## indium gallium oxide (amorphous, 1 In per 1 Ga), H atom (neighbours In at 1.77 Å (which has 4 O), In at 1.91 Å (5 O); nearest O at 2.34 and 2.67 Å) at an O vacancy with one H 3.4 Å away (charge 0; as H on metal; the missing O was bonded to 3 In and 1 Ga; the metals nearest to the vacant site are In at 1.6 Å, Ga at 2.2 Å, In at 2.3 Å, In at 3.3 Å and Ga at 3.6 Å)
LAK on r²SCAN geometries results
remark: not checked against measurements; a learned potential made the glass; this form is never the stable one in HSE06
isotropic hyperfine constant A_iso of ¹H: 12.9 MHz
smallest-magnitude principal value of the ¹H hyperfine tensor: 11.5 MHz
intermediate-magnitude principal value of the ¹H hyperfine tensor: 12.0 MHz
¹H hyperfine coupling tensor principal component (largest in magnitude): 15.2 MHz

## indium gallium oxide (amorphous, 1 In per 5 Ga), H that isn't a hydroxyl's at an O vacancy holding one H (charge 0; with one electron trapped on metals)
DFT-r2SCAN results
remark: not checked against measurements; a learned potential made the glass; such forms are almost never the stable ones; some sites may ionize in a larger cell; some sites aren't minima in HSE06; some sites have a separate and much higher structure than the next lower charge's
mean isotropic hyperfine coupling constant of ¹H over the 9 sites bonded to 1 In and 1 Ga: 42 MHz